crystal  symmetry  case  functional  remark  result
K3SbO3  P2_13  (210) facet  r2SCAN+rVV10  -  surface energy 0.51 J/m2
L12 HfPt3  Pm-3m  (111) surface, slab: large  BEEF-vdW, on RPBE's structures  -  BEEF-vdW carbon adsorption energy E_ads 2.36 eV; BEEF-vdW oxygen adsorption energy E_ads -0.05 eV; carbon adsorption energy minus oxygen adsorption energy with the BEEF-vdW functional 2.42 eV
Y2PdPb6  Fm-3m  -  DFT (r2SCAN)  -  total magnetic moment per atom 0.00 μ_B/atom
TaMoB2  P2_1/m  -  DFT (r2SCAN)  -  calculated density 11.52 g/cm^3; decomposition energy (negative if stable) 8 meV per atom; cohesive energy 7.19 eV per atom; density of states at the Fermi level 0.33 per eV per atom
AgSbO3  Fd-3m  (111) facet  DFT (r2SCAN)  may be polar  surface energy 1.19 J/m2
LiBC  I4_1md  -  hybrid DFT (HSE06)  -  theoretical band gap 0.00 eV
KScSe2  P6_3/mmc  -  DFT (r2SCAN)  -  total magnetic moment per atom 0.00 μ_B/atom
Ag10Te  I4/mmm  -  r2SCAN+rVV10  with most of the surface rearranged  ⟨γ⟩_Wulff 0.38 J/m2; area fraction of the dominant facet family in the Wulff shape 74 %; ECS flatness 5.5; elongation of the crystal's equilibrium form 1; E_form (5 nm NP) 0.106 eV per atom
Al3BC  P3m1  -  hybrid DFT (HSE06)  -  theoretical band gap 0.00 eV
Mn3FeCo4Sb2  I4/mmm  (001) facet  DFT (r2SCAN)  -  WF 4.10 eV
CsTa6Te12  P-1  -  r2SCAN+rVV10  -  decomposition energy (negative if stable) 33 meV per atom; density of states at the Fermi level 0.25 per eV per atom
Zr3Re10N20  Pmma  -  DFT (r2SCAN)  -  bulk modulus 235 GPa
Cs11InNb4Te4S12  P1  -  hybrid DFT (HSE06)  -  theoretical band gap 2.34 eV
IrCu2Zn  P4/mmm  (221) facet  DFT (r2SCAN)  -  surface energy 1.96 J/m2
gamma-Sr3WO6  -  -  DFT (r2SCAN)  -  total magnetic moment per atom 0.00 μ_B/atom
β-CdC2O4  -  -  r2SCAN+rVV10  -  energy gain upon hole self-trapping 0.70 eV; hole polaron level above the VBM 2.37 eV